transition-state theory on HSE06-D3(BJ)//r2SCAN+rVV10 predicts that the reaction [C7H17NO2Si]H* + Hf(NMe2)4 → [C7H17NO2Si]Hf(NMe2)3* + HNMe2 (Hf(NMe2)4 = tetrakis(dimethylamido)hafnium) at a full inhibitor layer of (3-aminopropyl)triethoxysilane (bound by APTES + H* → SiC7H18NO2* + C2H6O; 1.7 per nm²) on amorphous HfO2 surface with an OH density of 6.7 nm⁻² (1.19 nm² cell, gas at 10 Pa) (remark: not checked against measurements; one patch of a glass that a learned potential made; with estimated vibrations) has a log10(r_net / s⁻¹) per site at 150 °C, competing reactions neglected of -1.5, a log10(r_net / s⁻¹) per site at 250 °C, competing reactions neglected of -2.5 and a log10(r_net / s⁻¹) per site at 350 °C, competing reactions neglected of -3.3.

transition-state theory on rev-vdW-DF2//r2SCAN+rVV10 predicts that the reaction MoCl5 → MoCl4* + Cl* at a full inhibitor layer of phenol (bound by phenol → C6H5O* + ½ H2; 5.6 per nm²), less one molecule per cell, on clean TiN(100) (1.78 nm² cell, gas at 10 Pa) (remark: not checked against measurements; each molecule is taken to wait as the bound ion; from a constrained structure, not a true saddle; its electronic state is in doubt; the adsorbed precursor is ionized, so this holds only at about one per cell; the top may be a constrained point on the way into the layer; with estimated vibrations) has a log10(r_net / s⁻¹) per site at 250 °C, competing reactions neglected of -10.9, a log10(r_net / s⁻¹) per site at 400 °C, competing reactions neglected of -7.5 and a log10(r_net / s⁻¹) per site at 550 °C, competing reactions neglected of -6.4.